Simulation summary

## titanium disilicide (Cmcm, orthorhombic), off-center substitutional P at the Ti site
r²SCAN results
remark: not checked against measurements
relative formation energy of P (most stable site = 0) under extreme Ti-rich conditions, at which a native defect forms at no energy cost: 4.75 eV
relative formation energy of P (most stable site = 0) under extreme Si-rich conditions, at which a native defect forms at no energy cost: 1.10 eV
defect formation energy relative to the lowest-energy P site, with chemical potentials halfway between their extremes: 2.92 eV

## copper (Fm-3m, cubic), substitutional P (P_Cu)
RPBE results
remark: not checked against measurements
relative formation energy of P (most stable site = 0): 0.00 eV

## cobalt disilicide (Fm-3m, cubic), P interstitial (Pᵢ)
RPBE results
remark: not checked against measurements; a host atom left its site as it relaxed
relative formation energy of P (most stable site = 0) under extreme Co-rich conditions, at which a native defect forms at no energy cost: 1.18 eV
relative formation energy of P (most stable site = 0) under extreme Si-rich conditions, at which a native defect forms at no energy cost: 1.11 eV
defect formation energy relative to the lowest-energy P site, with chemical potentials halfway between their extremes: 0.95 eV

## elemental ruthenium (P6₃/mmc, hexagonal), P interstitial (Pᵢ)
r²SCAN results
remark: not checked against measurements
relative formation energy of P (most stable site = 0): 2.96 eV

## moly disilicide (I4/mmm, tetragonal), off-center substitutional P at the Mo site
RPBE results
remark: not checked against measurements
relative formation energy of P (most stable site = 0) under extreme Mo-rich conditions, at which a native defect forms at no energy cost: 8.29 eV
relative formation energy of P (most stable site = 0) under extreme Si-rich conditions, at which a native defect forms at no energy cost: 0.25 eV
defect formation energy relative to the lowest-energy P site, with chemical potentials halfway between their extremes: 4.27 eV

## ruthenium monoaluminide (Pm-3m, cubic), Al-site P (P_Al)
RPBE results
remark: not checked against measurements
relative formation energy of P (most stable site = 0) under extreme Ru-rich conditions, at which a native defect forms at no energy cost: 0.00 eV
relative formation energy of P (most stable site = 0) under extreme Al-rich conditions, at which a native defect forms at no energy cost: 0.00 eV
defect formation energy relative to the lowest-energy P site, with chemical potentials halfway between their extremes: 0.00 eV

## iridium (Fm-3m, cubic), substitutional P (P_Ir)
r²SCAN results
remark: not checked against measurements
relative formation energy of P (most stable site = 0): 0.00 eV

## rhodium monosilicide (Pnma, orthorhombic), P interstitial (Pᵢ)
PBEsol results
remark: not checked against measurements; a host atom left its site as it relaxed; may not be converged with the cell's size; may depend on the cell's size
relative formation energy of P (most stable site = 0) under extreme Rh-rich conditions, at which a native defect forms at no energy cost: 4.68 eV
relative formation energy of P (most stable site = 0) under extreme Si-rich conditions, at which a native defect forms at no energy cost: 1.67 eV
defect formation energy relative to the lowest-energy P site, with chemical potentials halfway between their extremes: 3.18 eV

## Al3Sc (Pm-3m), off-center P on Sc's site
r²SCAN results
remark: not checked against measurements
relative formation energy of P (most stable site = 0) under extreme Al-rich conditions, at which a native defect forms at no energy cost: 0.03 eV
relative formation energy of P (most stable site = 0) under extreme Sc-rich conditions, at which a native defect forms at no energy cost: 3.49 eV
defect formation energy relative to the lowest-energy P site, with chemical potentials halfway between their extremes: 1.76 eV

## vanadium disilicide (P6₂22, hexagonal), off-center substitutional P at the V site
PBEsol results
remark: not checked against measurements
relative formation energy of P (most stable site = 0) under extreme V-rich conditions, at which a native defect forms at no energy cost: 5.64 eV
relative formation energy of P (most stable site = 0) under extreme Si-rich conditions, at which a native defect forms at no energy cost: 0.32 eV
defect formation energy relative to the lowest-energy P site, with chemical potentials halfway between their extremes: 2.98 eV

## WSi2 (I4/mmm), interstitial P
RPBE results
remark: not checked against measurements; a host atom left its site as it relaxed; may not be converged with the cell's size
relative formation energy of P (most stable site = 0) under extreme W-rich conditions, at which a native defect forms at no energy cost: 7.13 eV
relative formation energy of P (most stable site = 0) under extreme Si-rich conditions, at which a native defect forms at no energy cost: 4.71 eV
defect formation energy relative to the lowest-energy P site, with chemical potentials halfway between their extremes: 5.92 eV

## copper dialuminide (I4/mcm, tetragonal), P interstitial (Pᵢ)
PBEsol results
remark: not checked against measurements
relative formation energy of P (most stable site = 0) under extreme Cu-rich conditions, at which a native defect forms at no energy cost: 1.05 eV
relative formation energy of P (most stable site = 0) under extreme Al-rich conditions, at which a native defect forms at no energy cost: 0.98 eV
defect formation energy relative to the lowest-energy P site, with chemical potentials halfway between their extremes: 0.82 eV

## PtSi (Pnma), interstitial P
r²SCAN results
remark: not checked against measurements; the crystal distorts easily, so it may depend on the cell
relative formation energy of P (most stable site = 0) under extreme Pt-rich conditions, at which a native defect forms at no energy cost: 3.12 eV
relative formation energy of P (most stable site = 0) under extreme Si-rich conditions, at which a native defect forms at no energy cost: 2.56 eV
defect formation energy relative to the lowest-energy P site, with chemical potentials halfway between their extremes: 2.84 eV

## CoSi (P213), interstitial P
r²SCAN results
remark: not checked against measurements; a host atom left its site as it relaxed; may not be converged with the cell's size
relative formation energy of P (most stable site = 0) under extreme Co-rich conditions, at which a native defect forms at no energy cost: 7.16 eV
relative formation energy of P (most stable site = 0) under extreme Si-rich conditions, at which a native defect forms at no energy cost: 5.48 eV
defect formation energy relative to the lowest-energy P site, with chemical potentials halfway between their extremes: 6.32 eV

## ZrSi2 (Cmcm), P on Si's site, the 4c Si site whose nearest neighbor is Si at 2.39 Å
r²SCAN results
remark: not checked against measurements
relative formation energy of P (most stable site = 0) under extreme Zr-rich conditions, at which a native defect forms at no energy cost: 0.00 eV
relative formation energy of P (most stable site = 0) under extreme Si-rich conditions, at which a native defect forms at no energy cost: 0.00 eV
defect formation energy relative to the lowest-energy P site, with chemical potentials halfway between their extremes: 0.00 eV

## tantalum disilicide (P6₂22, hexagonal), off-center substitutional P at the Ta site
r²SCAN results
remark: not checked against measurements
relative formation energy of P (most stable site = 0) under extreme Ta-rich conditions, at which a native defect forms at no energy cost: 6.51 eV
relative formation energy of P (most stable site = 0) under extreme Si-rich conditions, at which a native defect forms at no energy cost: 0.27 eV
defect formation energy relative to the lowest-energy P site, with chemical potentials halfway between their extremes: 3.39 eV

## titanium monosilicide (Pnma, orthorhombic), P interstitial (Pᵢ)
RPBE results
remark: not checked against measurements
relative formation energy of P (most stable site = 0) under extreme Ti-rich conditions, at which a native defect forms at no energy cost: 5.15 eV
relative formation energy of P (most stable site = 0) under extreme Si-rich conditions, at which a native defect forms at no energy cost: 1.97 eV
defect formation energy relative to the lowest-energy P site, with chemical potentials halfway between their extremes: 3.55 eV

## W (Im-3m), interstitial P
r²SCAN results
remark: not checked against measurements; may not be converged with the cell's size
relative formation energy of P (most stable site = 0): 4.28 eV